| formula | symmetry | functional | result |
|---|---|---|---|
| trigonal RuNaKCl6 | No. 163 | r2SCAN+rVV10 shifted to the HSE06 gap | calculated absorption edge offset above E_g 0.03 eV; optical absorption edge at 10 μm⁻¹ (direct transitions only) 1.96 eV; linear absorption coefficient (direct transitions, 589 nm) 0.12 per μm; limiting efficiency of a 0.5-micrometre-thick solar cell based on the direct absorption spectrum 12.1 % |
| tetragonal In2Pt2La | No. 139 | r²SCAN | ħω_p 5.40 eV; r.m.s. Fermi speed 6.19 ×10⁵ m/s; figure of merit ρ_0λ 11.0 ×10⁻¹⁶ Ω m²; lowest plasma frequency ω_p 4.69 eV; Drude plasma energy (maximum over directions) 5.71 eV; ρλ product along the best axis 9.62 ×10⁻¹⁶ Ω m² |
| tetragonal Pd4Li3Sb | No. 139 | r²SCAN | magnitude of e²qQ/h at the Sb site 70.5 MHz; frequency of the uppermost Sb NQR line 21.1 MHz |
| HgC10N2H8Br2 | Cmmm | r2SCAN+rVV10 | dE_g/dP -166 meV/GPa; calculated hydrostatic deformation potential of the gap (dE_g/dlnV) 2.80 eV; calculated dE_g^dir/d ln V 1.16 eV; bulk modulus 16.8 GPa |